| compound | space group | case | theory | remark | result | measured |
|---|---|---|---|---|---|---|
| Al8Ta2W | No. 12 | uniaxial strain ∥ [001]: -1% | r²SCAN | - | electronic density of states near the Fermi level (within about 0.4 eV) 0.352 states/eV per atom; strain energy per atom 0.841 meV per atom; uniaxial stress (+ tensile, − compressive) -1.849 GPa | - |
| TaTi2Se4Te2 | P3m1 | -2% biaxial strain in the (0001) plane | rev-vdW-DF2 | doubtful: the average over energy may be far from the value at the Fermi level itself, and can even change the other way | electronic density of states near the Fermi level (within about 0.2 eV) 0.850 states/eV per atom | - |
| BaPbGe2O6 | Fm-3m | on the lattice of SrPbGe2O6 | PBEsol | - | incompressibility 213 GPa | - |
| BaCeMn2O6 | No. 123 | - | r²SCAN | - | reflectivity at 589 nm 15.55 %; optical constant n at 589 nm 1.532; Im(ñ) at 589 nm 0.919; optical constant n at 193 nm 1.955; Im(ñ) at 193 nm 0.663 | - |
| B19 PtV | No. 51 | - | TPSS | - | electronic density of states near the Fermi level (within about 0.2 eV) 1.003 states/eV per atom; average band velocity magnitude at EF 3.169 10⁵ m/s | - |
| AsOF | P21 | - | LDA | - | ΔEf -1.67 eV atom⁻¹ | - |
| As2Mg6Mn | No. 189 | ordered P-62m structure with 50% unlike-atom pairs | r2SCAN+SOC | - | total magnetic moment per atom 0.46 μB/atom | - |
| Cl6InPbSc | No. 149 | uniaxial strain ∥ [0001]: +1% | HSE06 | - | lattice parameter a 7.113 Å; unit cell dimension c 6.833 Å; crystal density 3.215 g/cc; mean nearest-neighbour (NN) spacing 2.633 Å; minimum first-shell coordination distance d_min of Sc 2.505 Å; longest Sc–X distance (X = first-shell neighbor) 2.505 Å | - |
| NpCu4Al8 | I4/mmm | +1.5% biaxial strain in the (001) plane | PBEsol | doubtful: the result may have an error that comes from the set-up or the analysis | maximum spin magnetic moment on a single atom 3.661 μ_B | - |
| MgAgAs-type ErNiSb | - | under biaxial strain of -1% in the (110) plane | HSE12s | - | total magnetic moment per atom 1.00 μB/atom | - |
| WAlS4 | Cmmm | - | PBEsol | without LO-TO splitting | highest-frequency Γ mode without LO–TO splitting 437 cm⁻¹ | - |
| Cl6GeSr | No. 166 | - | SOGGA | doubtful: it relaxed to a cell whose proportions differ from the given one's by over 8% | static relative permittivity 6.0 | - |
| Fe4Ni3Pd2Pt | No. 99 | - | LDA | doubtful: it includes the strain energy of another functional's geometry | ΔEf 0.02 eV atom⁻¹ | - |
| BeMgS6Zn4 | No. 8 | uniaxial strain ∥ [100]: +1% | evGW0@r2SCAN | - | calculated minimum direct band gap 4.405 eV | - |
| AgCr2O8Sc | No. 119 | at p = 4 GPa | HSE06 | - | calculated band gap 1.78 eV | - |
| AgAlCuInSe4 | No. 82 | - | HSE06 | - | calculated band gap 1.13 eV | - |
| AlCoLiNb | No. 216 | - | HSE06 | - | lattice parameter a 5.881 Å; crystal density 6.068 g/cc; mean nearest-neighbour (NN) spacing 2.546 Å; minimum first-shell coordination distance d_min of Co 2.546 Å; longest Co–X distance (X = first-shell neighbor) 2.546 Å | - |
| CdGe5Se4Te2 | No. 25 | - | rMS-RPBEl | - | electronic density of states near the Fermi level (within about 0.4 eV) 0.353 states/eV per atom | - |
| C5FeS5 | No. 15 | - | r²SCAN | doubtful: it includes the strain energy of another functional's geometry | ΔEf 0.64 eV atom⁻¹ | - |
| Ga5NSb4 | Imm2 | - | revTPSS | - | electronic density of states near the Fermi level (within about 0.2 eV) 0.082 states/eV per atom | - |
| Ba2LaIrO6 | C2/m | - | vdW-DF2 | - | total magnetic moment per atom 0.20 μB/atom | - |
| BaBiCuS3 | No. 11 | uniaxial strain ∥ [010]: +0.75% | PBEsol | doubtful | directionally averaged hole effective mass (harmonic mean) 1.467 m₀ | - |
| CsKNaP | P-3m1 | - | PBEsol | - | ΔEf -0.27 eV atom⁻¹ | - |
| BaHITe | No. 186 | - | LAK | - | conduction-band effective mass 0.70 m₀ | - |
| AuPdTlZr | No. 216 | - | PBEsol+DMFT | - | highest long-lived on-site d-electron moment in the paramagnetic (PM) phase 0.020 μ_B; maximum instantaneous local moment of a d shell 0.712 μ_B; mass enhancement m*/m 1.006 | - |
| In4Mn3PdY2 | No. 115 | - | r²SCAN | doubtful: two programs disagree under PBEsol | crystal density 6.792 g/cc | - |
| Au2Pb5 | No. 166 | - | PBEsol | - | electronic density of states near the Fermi level (within about 0.2 eV) 0.522 states/eV per atom | - |
| AsCdGe2HgP3 | No. 1 | - | r²SCAN | - | conduction-band effective mass 0.05 m₀ | - |
| C11b molybdenum digermanide | - | under biaxial strain of +1.2% in the (100) plane | HSE06 | - | calculated band gap 0.00 eV | unstrained MoGe2 (phase not stated): band gap 0 eV (metallic, no gap) |
| Cl16Ge3Sn3 | No. 1 | uniaxial strain ∥ [100]: +3% | LDA | - | directionally averaged hole effective mass (harmonic mean) 1.263 m₀ | - |
| MoNbS6W | No. 156 | uniaxial strain ∥ [11-20]: -1.5% | r2SCAN+D3(BJ) | - | electronic density of states near the Fermi level (within about 0.2 eV) 0.285 states/eV per atom; strain energy per atom 2.726 meV per atom; uniaxial stress (+ tensile, − compressive) -3.232 GPa | - |
| CoNi | No. 129 | - | PBEsol | - | ΔEf 0.00 eV atom⁻¹ | - |